DFT results

crystal, space group, method, G [GPa], modulus of elasticity in tension [GPa], Poisson's ratio σ, density [g/cm3], bulk modulus −V(∂P/∂V) [GPa], elastic anisotropy index Aᵁ
Zn5Au4Pd, "P4/mmm, No. 123", r²SCAN, 21.7, 62.0, 0.43, 13.3, 140, 17
Ir2RhCoLa6, "R3, No. 146", r²SCAN, 17.6, 47.4, 0.35, 7.89, 52.9, 0.08
Au2PtIrLa4, "P2/m, No. 10", r²SCAN, 26.2, 69.5, 0.33, 9.81, 66.9, 0.82
Pt5La2B, "I4mm, No. 107", r²SCAN, 36.1, 99.8, 0.38, 13.3, 143, 0.80
Zn4Ti3Sc, "P4/mmm, No. 123", r²SCAN, 53.2, 136, 0.28, 5.77, 104, 3.4
Bi2AgSc, "P4/nmm, No. 129", r²SCAN+rVV10, 22.9, 61.8, 0.35, 9.76, 67.8, 0.42
Mn4CoCuS8, "F-43m, No. 216", r²SCAN, 34.0, 89.5, 0.31, 4.10, 80.4, 0.79
ZnSrAs2, "I4/mmm, No. 139", r²SCAN, 37.2, 91.2, 0.22, 5.50, 54.5, 0.25
Ca2Sr2P2O, "I4/mmm, No. 139", r²SCAN, 45.6, 110, 0.20, 3.37, 61.2, 0.10
Sr4Se3S, P2/c, r²SCAN+rVV10, 32.1, 78.8, 0.23, 4.35, 48.5, 0.65
Ru2NbMg, "P4/mmm, No. 123", r²SCAN, 87.0, 224, 0.29, 8.63, 172, 0.33
Ba4AuZn3, Pmm2, r²SCAN, 4.7, 13.2, 0.41, 5.64, 23.8, 5.2